First-principles data

Compound; Symmetry; System; Theory; Remark; net magnetization [μB/atom]; expt.
CuCrO2 (cuprous chromite); Cmcm; uniaxial strain ∥ [100]: +3%; r²SCAN; -; 0.00; -
intermetallic TiAg; Pmma; -; r²SCAN; -; 0.66; -
As2 Fe2 O7; C2/m; lattice fixed to that of Fe2P2O7; WC; -; 0.73; -
intermetallic Mg10GdY; C2/m; -; HSE; -; 0.62; -
Sc5FeTe6 (scandium iron telluride); P-31m; -; r²SCAN; -; 0.23; -
L12 TiCo3; Pm-3m; -2.4% (110) biaxial strain; LDA; -; 0.10; -
Fe3Al (triiron aluminide); Fm-3m; +3.6% (111) biaxial strain; LAK; -; 2.05; unstrained Fe3Al (Fm-3m): saturation moment per atom = 1.3 μB
CrC; Fm-3m; -; r²SCAN+SOC; -; 0.94; -
SrMoF6; C2/m; -; LDA; -; 0.25; -
intermetallic RuAg4; R-3m; -; LDA; -; 0.00; -
LiFeO6Cl; P312; -; r²SCAN; -; 0.22; -
VGaF6 (vanadium gallium fluoride); R-3; +1.5% (0001) biaxial strain; HSE; -; 0.25; -
OsAlCl6 (osmium aluminum chloride); R-3m; lattice fixed to that of OsTlCl6; r²SCAN; -; 0.12; -
Mn2Hg2STe3; R3m; -; LDA; -; 1.21; -
La4Co3IrGe4 (lanthanum cobalt iridium germanide); I-42m; -; GGA-PBEsol; -; 0.09; -
Rh2Cu3; R-3m; -; LAK; -; 0.45; -
IrPt5Ni3; P31m; -; TASK; -; 0.63; -
Cl3 F1 Rb2 V1; Immm; uniaxial strain ∥ [001]: +0.8%; r²SCAN+D3(BJ); not the ground state; 0.43; -
Cl2 O2 Sc1 V1; Pmm2; -; rev-vdW-DF2; -; 0.33; -
DyMn2O6 (dysprosium manganese oxide); P-31m; -; GGA-PBEsol; not the ground state; 1.16; -
intermetallic Ni5Cd; P4/mmm; -; MS2; -; 0.54; -
Fe3GaSi2 (iron gallium silicide); P6/mmm; +0.8% (0001) biaxial strain; r²SCAN; -; 0.00; -
Fe6 Ge2 Ni3 Si1; Imm2; -; r²SCAN; -; 1.37; -
Cu2 Ge1 Mn1 S2 Te2; Fmm2; -; r²SCAN; -; 0.62; -